Task: estimate the r2SCAN result for a Vac_Hg^0 center in CuHg2AlS4 [I-4].
Answer: vacancy-induced change in total magnetic moment 1 μB